Computed values

Within LAK on r2SCAN geometries, a Zn atom (bonded to 4 O and 1 H; to 4 O without the defect; 1.88 Å from the defect) at an O vacancy holding one H (charge -1; as H on metal; the missing O was bonded to 1 In, 1 Ga and 1 Zn; nearest metals Ga at 1.8 Å, Zn at 2.1 Å, In at 2.6 Å, Zn at 2.7 Å and Zn at 3.3 Å) in InGaZnO₄ (amorphous) (remark: such values missed their lab check; a learned potential made the glass; it may ionize in a larger cell; metals trap two of the electrons, and in HSE06 such forms are almost never as stable as charge +1; includes a lasting rearrangement of the glass) is found to have a C_Q(⁶⁷Zn) of 31.7 MHz.